{"compound": "regular Si–N bond near the Si₃N₄/Al₀.₂₅Ga₀.₇₅N interface on the polar faces", "system": "1.1 Å into the amorphous Si3N4 from interface 2, the N face, (000-1), of Al0.25Ga0.75N against Si3N4, total charge 0, reaction: Si-N + H2O → Si-OH + H-N", "method": "HSE06", "remark": "one path at one site in one model; the bonds that change differ from those named; an end point may not be fully relaxed; may include a change elsewhere in the stack; more than one step, with one saddle converged; not checked against measurements", "energy of the transition state relative to the neutral site alone and H2O in the gas [eV]": 1.95}
{"compound": "a regular Hf-O bond near the interface of orthorhombic Hf0.5Zr0.5O2(100) on amorphous Al2O3", "system": "0.0 Å into the amorphous Al2O3 from interface 1, total charge 0, reaction: among the atoms of Hf-O + H2O, a step that breaks Al-O, Al-O, Al-O and O-H and forms Zr-O, Hf-O, Al-O, Al-O, Al-O and O-H", "method": "RPBE", "remark": "one path at one site in one model; a more direct path may be much lower; not checked against measurements", "energy of the transition state relative to the neutral site alone and H2O in the gas [eV]": 1.87}